Simulation summary

At the DFT-HSE06 level, SrGeNb2O8 (C2/m) (-3% biaxial strain in the (001) plane) shows a frequency of the lowest Γ-point optical mode (negative values denote imaginary frequencies) of 49.32 cm-1.
At the DFT-PBEsol level, orthorhombic Mn2InP2 (Cmmm, no. 65) (remark: not the ground state) shows a frequency of the lowest Γ-point optical mode (negative values denote imaginary frequencies) of -35.46 cm-1.
At the HSE06+D3(BJ) level, rhombohedral SbN9 (R-3, no. 148) shows a frequency of the lowest Γ-point optical mode (negative values denote imaginary frequencies) of 62.56 cm-1.
At the r2SCAN+D3(BJ) level, rhombohedral CaTl2O2 (R-3m, no. 166) shows a frequency of the lowest Γ-point optical mode (negative values denote imaginary frequencies) of 35.64 cm-1, an average κ_L at room temperature of 3.955 W m-1 K-1, a lattice thermal conductivity perpendicular to the c axis at room temperature of 5.344 W m-1 K-1, a c-axis κ_lat at room temperature of 1.178 W m-1 K-1 and an orientation-averaged phonon thermal conductivity at room temperature for isotopically pure material of 3.981 W m-1 K-1.
At the r2SCAN+D3(BJ) level, trigonal ZrSnS2Te2 (P3m1, no. 156) (uniaxial [11-20] strain of -0.75%) shows a frequency of the lowest Γ-point optical mode (negative values denote imaginary frequencies) of 21.01 cm-1.
According to PET-MAD-S 1.6 (machine-learned potential), tetragonal YSc2InN (P4/mmm, no. 123) has a frequency of the lowest Γ-point optical mode (negative values denote imaginary frequencies) of 116.1 cm-1.
According to SevenNet-0 (machine-learned potential), Cs3FI2 (P-3m1) (remark: doubtful: it relaxed to a cell whose proportions differ from the given one's by over 8%) has a frequency of the lowest Γ-point optical mode (negative values denote imaginary frequencies) of 26.65 cm-1.
At the DFT-r2SCAN level, Fr2Cs3RbH6 (Cm) shows a frequency of the lowest Γ-point optical mode (negative values denote imaginary frequencies) of 27.28 cm-1, a direction-averaged optical dielectric constant of 2.944 and a mean long-wavelength refractive index of 1.716.
According to DFT-PBEsol, tetragonal Ti2SiC (P4/mmm, no. 123) (uniaxial [100] strain of +1%) has a frequency of the lowest Γ-point optical mode (negative values denote imaginary frequencies) of 26.84 cm-1.
According to SevenNet-0 (machine-learned potential), tetragonal VNi6Bi (P4/mmm, no. 123) has a frequency of the lowest Γ-point optical mode (negative values denote imaginary frequencies) of 77.34 cm-1.
At the DFT-PBEsol level, thortveitite-type In2Si2O7 (-2.4% axial strain along [010] at fixed cross-section) shows a frequency of the lowest Γ-point optical mode (negative values denote imaginary frequencies) of 106.2 cm-1, a direction-averaged optical dielectric constant of 3.490 and a mean long-wavelength refractive index of 1.868.
According to SOGGA, tetragonal Na2GeN2 (I4/mmm, no. 139) (biaxial ε_∥ = -0.75%, (100) plane) has a frequency of the lowest Γ-point optical mode (negative values denote imaginary frequencies) of 93.94 cm-1.